dissociative electron attachment to gas-phase RuCl3(OH) forming OH⁻ and RuCl3 was studied in CCSD(T)//ωB97X-D3(BJ) (remark: not checked against measurements; some of this molecule's thresholds have a large triples correction), where its thermodynamic energy threshold E_thr at 0 K equals 0.88 eV.
the AsH3⁺ + BCl3 + 2e⁻ fragmentation channel of gas-phase BCl3(AsH3) under electron impact was studied in ωB97M-V//ωB97X-D3(BJ) (remark: not checked against measurements), where its thermodynamic energy threshold E_thr at 0 K equals 9.63 eV.
Within PBE0-D3(BJ)//ωB97X-D3(BJ), the gas-phase dissociative electron attachment e⁻ + SnH3Ph → SnH2Ph⁻ + H (remark: not checked against measurements) is found to have a thermodynamic energy threshold E_thr at 0 K of 1.12 eV.
the electron-impact fragmentation of HNO gas into the cation NH⁺ and the atomic anion O⁻ was studied in PBE0-D3(BJ)//ωB97X-D3(BJ) (remark: not checked against measurements; a ground state's spin is unsure), where its thermodynamic energy threshold E_thr at 0 K equals 17.25 eV.
the gas-phase ion-pair formation e⁻ + tBuF → CH3CF(CH2)CH3⁺ (rearranged) + H⁻ + e⁻ (parent molecule: tert-butyl fluoride) was studied in B2GP-PLYP-D3(BJ)//ωB97X-D3(BJ) (remark: not checked against measurements), where its thermodynamic energy threshold E_thr at 0 K equals 10.71 eV.
Within ωB97M-V//ωB97X-D3(BJ), dissociative electron attachment to gas-phase AlH2(NiPr2) forming NiPr2⁻ and AlH2 (remark: not checked against measurements) is found to have a thermodynamic energy threshold E_thr at 0 K of 3.31 eV.
the gas-phase dissociative ionization e⁻ + MoMeF5 → MoF5 + CH3⁺ + 2 e⁻ was studied in r²SCAN-D4//ωB97X-D3(BJ) (remark: not checked against measurements), where its thermodynamic energy threshold E_thr at 0 K equals 11.37 eV.
the gas-phase ion-pair formation e⁻ + SiCl(NMe2) → Si(NMe2)⁺ + Cl⁻ + e⁻ was studied in PBE0-D3(BJ)//ωB97X-D3(BJ) (remark: not checked against measurements), where its thermodynamic energy threshold E_thr at 0 K equals 7.47 eV.
the gas-phase dissociative ionization e⁻ + SiI(NMe2) → Si(NMe2)⁺ + I + 2 e⁻ was studied in ωB97M-V//ωB97X-D3(BJ) (remark: not checked against measurements), where its thermodynamic energy threshold E_thr at 0 K equals 9.25 eV.
Within r²SCAN-D4//ωB97X-D3(BJ), the gas-phase dissociative ionization e⁻ + SiMe2(OSiMe3) → SiMe2⁺ + OSiMe3 + 2 e⁻ (remark: not checked against measurements) is found to have a thermodynamic energy threshold E_thr at 0 K of 12.15 eV.
Within ωB97M-V//ωB97X-D3(BJ), the gas-phase ion-pair formation e⁻ + Si(allyl)Me3 → Si(allyl)Me2⁺ + CH3⁻ + e⁻ (remark: not checked against measurements) is found to have a thermodynamic energy threshold E_thr at 0 K of 9.65 eV.
the gas-phase dissociative electron attachment e⁻ + SiCl3(dmae) → SiCl2(dmae)⁻ (as loosely held pieces) + Cl (dmae: 2-dimethylaminoethoxo) was studied in ωB97M-V//ωB97X-D3(BJ) (remark: not checked against measurements), where its thermodynamic energy threshold E_thr at 0 K equals 2.29 eV.
the gas-phase dissociative ionization e⁻ + MeNHNH2 → NH2NHCH2⁺ + H + 2 e⁻ (parent molecule: methylhydrazine) was studied in PBE0-D3(BJ)//ωB97X-D3(BJ), where its thermodynamic energy threshold E_thr at 0 K equals 9.75 eV.
the gas-phase dissociative ionization e⁻ + MgMe(NH2) → Mg(NH2)⁺ + CH3 + 2 e⁻ was studied in PBE0-D3(BJ)//ωB97X-D3(BJ) (remark: not checked against measurements), where its thermodynamic energy threshold E_thr at 0 K equals 9.80 eV.
Within ωB97M-V//ωB97X-D3(BJ), the gas-phase ion-pair formation e⁻ + W(CO)(PH3) → W(PH3)⁻ (rearranged) + CO⁺ + e⁻ (remark: not checked against measurements) is found to have a thermodynamic energy threshold E_thr at 0 K of 13.40 eV.
Within B2GP-PLYP-D3(BJ)//ωB97X-D3(BJ), the gas-phase electron-impact dissociative ionization SeOF4 + e⁻ → O⁺ + SeF4 + 2e⁻ (remark: not checked against measurements) is found to have a thermodynamic energy threshold E_thr at 0 K of 15.42 eV.
the gas-phase dissociative ionization e⁻ + AcOMe → OAc⁺ (rearranged) + CH3 + 2 e⁻ (parent molecule: methyl acetate) was studied in PBE0-D3(BJ)//ωB97X-D3(BJ), where its thermodynamic energy threshold E_thr at 0 K equals 11.41 eV.
Within ωB97M-V//ωB97X-D3(BJ), the dissociative attachment of a free electron to IrF(CO)2 (gas phase, products Ir(CO)2⁻ and F) (remark: not checked against measurements) is found to have a thermodynamic energy threshold E_thr at 0 K of 2.91 eV.
Within ωB97M-V//ωB97X-D3(BJ), the gas-phase dissociative ionization e⁻ + Ru(allyl)I → RuI⁺ + allyl + 2 e⁻ (remark: not checked against measurements) is found to have a thermodynamic energy threshold E_thr at 0 K of 10.93 eV.
Within PBE0-D3(BJ)//ωB97X-D3(BJ), the gas-phase electron-impact dissociative ionization IrOCl3 + e⁻ → O⁺ + IrCl3 + 2e⁻ (remark: not checked against measurements) is found to have a thermodynamic energy threshold E_thr at 0 K of 17.59 eV.
Within ωB97M-V//ωB97X-D3(BJ), the gas-phase ion-pair formation e⁻ + Si(GeH3)Cl3 → Si(GeH3)Cl2⁺ + Cl⁻ + e⁻ (remark: not checked against measurements) is found to have a thermodynamic energy threshold E_thr at 0 K of 8.19 eV.
the gas-phase ion-pair formation e⁻ + As(CF3)2 → As(CF3)⁺ (rearranged) + CF3⁻ + e⁻ was studied in r²SCAN-D4//ωB97X-D3(BJ) (remark: not checked against measurements), where its thermodynamic energy threshold E_thr at 0 K equals 9.37 eV.
the gas-phase dissociative electron attachment e⁻ + Si(NMe2)3(OMe) → Si(NMe2)2(OMe) + NMe2⁻ was studied in ωB97M-V//ωB97X-D3(BJ) (remark: not checked against measurements), where its thermodynamic energy threshold E_thr at 0 K equals 3.91 eV.
Within CCSD(T)//ωB97X-D3(BJ), dissociative electron attachment to gas-phase TaCl3(OH) forming OH⁻ and TaCl3 (remark: not checked against measurements; a ground state's spin is unsure) is found to have a thermodynamic energy threshold E_thr at 0 K of 3.05 eV.
the gas-phase dissociative ionization e⁻ + AlCl(AsH3) → AlCl⁺ + AsH3 + 2 e⁻ was studied in ωB97M-V//ωB97X-D3(BJ) (remark: not checked against measurements), where its thermodynamic energy threshold E_thr at 0 K equals 9.35 eV.
Within PBE0-D3(BJ)//ωB97X-D3(BJ), the gas-phase ion-pair formation e⁻ + SiCl2(PMe3) → SiCl2⁻ + PMe3⁺ + e⁻ (remark: not checked against measurements) is found to have a thermodynamic energy threshold E_thr at 0 K of 7.57 eV.
Within CCSD(T)//ωB97X-D3(BJ), the gas-phase dissociative electron attachment e⁻ + ZrH2Cl → ZrH2 + Cl⁻ (remark: not checked against measurements; a structure keeps a stray imaginary mode) is found to have a thermodynamic energy threshold E_thr at 0 K of 1.88 eV.
the gas-phase ion-pair formation e⁻ + TaMe → Ta⁺ + CH3⁻ + e⁻ was studied in B2GP-PLYP-D3(BJ)//ωB97X-D3(BJ) (remark: not checked against measurements; an atom's spin-orbit lowering may be too small), where its thermodynamic energy threshold E_thr at 0 K equals 10.14 eV.
Within PBE0-D3(BJ)//ωB97X-D3(BJ), the gas-phase dissociative ionization e⁻ + Ni(PF3)2 → Ni(PF3) + PF3⁺ + 2 e⁻ (remark: not checked against measurements) is found to have a thermodynamic energy threshold E_thr at 0 K of 12.87 eV.
Within ωB97M-V//ωB97X-D3(BJ), the PF3⁺ + W(PF3)2 + 2e⁻ fragmentation channel of gas-phase W(PF3)3 under electron impact (remark: not checked against measurements) is found to have a thermodynamic energy threshold E_thr at 0 K of 14.13 eV.
the gas-phase ion-pair formation e⁻ + GaMeEt → GaMe⁺ + C2H5⁻ + e⁻ was studied in B2GP-PLYP-D3(BJ)//ωB97X-D3(BJ) (remark: not checked against measurements), where its thermodynamic energy threshold E_thr at 0 K equals 9.30 eV.
Within CCSD(T)//ωB97X-D3(BJ), the dissociation of an isolated NbF2Cl2 molecule into NbF2Cl and Cl⁻ upon capture of a free electron (remark: not checked against measurements) is found to have a thermodynamic energy threshold E_thr at 0 K of 0.53 eV.